Formula  Case  Functional  Remark  Result
AlN(10-10) surface passivated with one fluorine atom on every top-layer aluminum and one hydrogen atom on every top-layer nitrogen  etch step *AlF + *NH + HF(g) + HF(g) → *AlF-F + *NH-H + HF(g) (HF splitting its H-F bond over AlF and NH, with a second HF as the proton's relay), 0.93 nm² cell  r2SCAN+rVV10  not checked against measurements  activation barrier (from the adsorbed state) 2.04 eV; transition-state energy (relative to the separated reactants) 0.93 eV; reverse barrier (from the adsorbed products) 0.39 eV
clean Si(001)-(2×1) surface, ε_xx = ε_yy = −3.0%  reaction Ga (second layer) + Si (top layer) → Ga (top layer) + Si (second layer) (direct exchange between the top two layers; the two bonded atoms swap places directly, with no adatom or vacancy to help), 2.22 nm² cell  HSE06-D3(BJ)//r2SCAN+rVV10  not checked against measurements; its electronic state is in doubt  activation barrier (from an intermediate) 1.03 eV; reverse barrier 1.52 eV
clean Si0.75Ge0.25(001)-(2×1), coherently strained to the Si lattice constant (−1.0%)  reaction SiH4(g) → SiH3* + H* (dissociative adsorption) at the two atoms of one dimer (bare Ge and bare Ge), 2.36 nm² cell  rev-vdW-DF2//r2SCAN+rVV10  r2SCAN+rVV10 missed its lab check on barriers; one random arrangement of the alloy  activation barrier (from the adsorbed state) 0.72 eV; transition-state energy (relative to the separated reactants) 0.39 eV; reverse barrier 1.65 eV; overall barrier (largest rise from any state to a later one) 0.72 eV
OH-terminated amorphous InGaZnO4 (6.9 OH nm⁻²)  reaction O-H* + InCl3 → O-InCl2* + HCl (first ligand exchange), 1.16 nm² cell  HSE06-D3(BJ)//r2SCAN+rVV10  r2SCAN+rVV10 missed its lab check on barriers; a lower path may exist; one patch of a glass that a learned potential made  activation barrier (from the adsorbed state) 1.30 eV; transition-state energy (relative to the separated reactants) -0.93 eV; reverse barrier (from the adsorbed products) 0.05 eV; overall barrier (largest rise from any state to a later one, desorption included) 1.59 eV
Cu2O(100) surface bearing 5.6 bridging OH groups per nm², representing the native oxide of copper  reaction SiMe2(NMe2)2 → SiMe2(NMe2)* + NMe2* (with further changes of bonds; SiMe2(NMe2)2 = bis(dimethylamino)dimethylsilane), 1.43 nm² cell  optB88-vdW//r2SCAN+rVV10  r2SCAN+rVV10 missed its lab check on barriers; the saddle covers only part of the step  activation barrier (from the adsorbed state) 1.59 eV; transition-state energy (relative to the separated reactants) 0.49 eV
amorphous Si3N4 with 4.3 NH2 and 4.3 NH per nm²  reaction N-H* + Hf(NMe2)4 → N-Hf(NMe2)3* + HNMe2 (first ligand exchange), 1.16 nm² cell  HSE06-D3(BJ)//r2SCAN+rVV10  r2SCAN+rVV10 missed its lab check on barriers; a more strongly bound state lies off this path; its edge-sharing tetrahedra may be unusually reactive; one patch of a glass that a learned potential made  activation barrier (from the adsorbed state) 0.37 eV
otherwise bare Si(001)-(2×1) strained −3.0% in plane  reaction SiH3* → SiH2* + H* (decomposition of an adsorbed fragment; the group's H moves to a surface Si atom that is three or more bonds from its site, and its Si atom bonds to a surface Si atom that is two bonds from its site) at the two atoms of one dimer (Si-SiH3 and Si-H), 2.22 nm² cell  rev-vdW-DF2//r2SCAN+rVV10  r2SCAN+rVV10 missed its lab check on barriers; a state with two lone dangling bonds may have a lower, spin-polarized form  activation barrier 1.07 eV; reverse barrier 1.37 eV
bare Ir(111)  reaction Cu(acac)2 → Cu(acac)* + acac* (dissociative adsorption), 1.02 nm² cell  RPBE//r2SCAN+rVV10  r2SCAN+rVV10 missed its lab check on barriers; a higher saddle may lie on the way; a lower path may exist; crowded by its periodic images; the saddle covers only a later part of the step  activation barrier (from the start of the path) -0.13 eV; transition-state energy (relative to the separated reactants) 0.41 eV; reverse barrier 0.52 eV; overall barrier (largest rise from any state to a later one) 0.54 eV